Simulation summary

[a mean-field microkinetic model on optB88-vdW//rev-vdW-DF2 (worse than guessing on published processes)] Mo(C6H6)2 → Si2Cl6 → H2 thermal ALD cycle for MoSi2 on Si-terminated hex-MoSi2(10-11), doses: 10 Pa for 2 s then 100 Pa for 10 s then 100 Pa for 10 s, with 5 s purges (remark: this model missed its lab check; the model has no sink for the precursor's carbon, so any that stays limits growth; some by-products' volatility is assumed; no growth of MoSi2; that may be false, as this functional puts deposition too far uphill; the lack of growth may be false, as a ligand can't leave in the model): net growth per cycle (GPC) of Mo at 100 °C = 0.00 atoms/nm², net growth per cycle (GPC) of Si at 100 °C = 0.00 atoms/nm²